Simulation summary

| formula | case | theory | Ge-Br distance at the transition state (a bond that the reaction forms) [Å] | Ge-H distance at the transition state (a bond that the reaction forms) [Å] | scissile Br–H bond length in the transition structure [Å] | TS bond distance of the Ge–Ge bond cleaved in the reaction [Å] | lower limit of the transition-state imaginary vibrational frequency [cm^-1] |
|---|---|---|---|---|---|---|---|
| Ge(100)-(2×1):Br with one Br per dimer atom | etch step (*Ge)2(*GeBr)GeBr + HBr(g) → (*Ge)(*GeBr)GeBr2 + *GeH (HBr breaking the Ge-Ge back bond), 1.28 nm² cell | r2SCAN+rVV10 | 3.08 | 1.74 | 1.97 | 2.91 | 401 |